DFT-r2SCAN gives LaYMg2 (P4/mmm) a number of 5d electrons per lanthanum atom in filled states of 2.9, a band center ε_5d − EF of occupied La states of -1.20 eV, a number of 4f electrons per lanthanum atom in filled states of 0.1, a band center ε_4f − EF of occupied La states of -0.68 eV, a number of 4d electrons per yttrium atom in filled states of 2.3 and a band center ε_4d − EF of occupied Y states of -1.09 eV.
DFT-r2SCAN predicts that Cu2BeSiS4 (No. 121) has a number of 3d electrons per copper atom in filled states of 9.8, a barycentre of the filled part of the Cu 3d band referenced to the valence band edge Ev of -2.02 eV, a number of 3p electrons per silicon atom in filled states of 2.2, a number of 3p electrons per sulfur atom in filled states of 4.7 and a barycentre of the filled part of the S 3p band referenced to the valence band edge Ev of -4.61 eV.